{"formula": "hexagonal Sc2Si3", "sg": "P6/mmm", "xc": "r2SCAN meta-GGA", "formation energy [eV/atom]": -0.57}
{"formula": "orthorhombic Fe3Ta2HfSb3", "sg": "Imm2", "xc": "r2SCAN meta-GGA", "volume [Å³/atom]": 17.8}
{"formula": "(0 0 1)-oriented tetragonal ScSi surface", "sg": "I41/amd", "xc": "r2SCAN meta-GGA", "work function [eV]": 2.56}
{"formula": "monoclinic TiO2", "sg": "C2/m", "xc": "HSE06 hybrid DFT", "theoretical least direct gap [eV]": 4.35, "measured": "TiO2 (anatase, I41/amd): smallest direct gap = 3.5 eV"}
{"formula": "orthorhombic Be3MgO4", "sg": "Pmn21", "xc": "r2SCAN meta-GGA", "bulk modulus [GPa]": 191}
{"formula": "tetragonal PbSb2", "sg": "P4/nmm", "xc": "r2SCAN+rVV10", "volume [Å³/atom]": 30.6}
{"formula": "(1 1 1)-oriented monoclinic Cd2SbAs3 surface", "sg": "C2", "xc": "r2SCAN+rVV10", "surface energy [J/m2]": 0.62}
{"formula": "BiMg2GaO6", "sg": "R3", "case": "carriers: electrons", "xc": "PBEsol, with HSE06's band energies", "electron mobility from full matrix elements, along the best axis [cm²/(V s)]": 190, "electron mobility in the basal plane, where the crystal is tetragonal, trigonal or hexagonal [cm²/(V s)]": 190, "electron mobility along c, where the crystal is tetragonal, trigonal or hexagonal [cm²/(V s)]": 160, "weighted electron mobility, the mobility times the density-of-states mass to the power 3/2 [cm²/(V s)]": 44, "momentum relaxation time of electrons [fs]": 42, "size of the Seebeck coefficient with 10¹⁸ electrons per cm³, by that model [μV/K]": 320}
{"formula": "rhombohedral TiFeBiPbO6", "sg": "R3", "xc": "r2SCAN+U", "formation energy [eV/atom]": -2.01}
{"formula": "tetragonal W6Nb8O7", "sg": "P4/mmm", "xc": "r2SCAN, with independent particles", "film's extinction coefficient k at 193 nm": 2.44, "film's refractive index n at 193 nm": 1.70, "thickness for an optical density of 3 at 193 nm [nm]": 44}
{"formula": "murdochite-type MnMg6O8", "xc": "HSE06 hybrid DFT", "formation energy [eV/atom]": -2.62}
{"formula": "orthorhombic UKS3", "sg": "Pnma", "xc": "HSE06 hybrid DFT", "theoretical band gap [eV]": 1.75}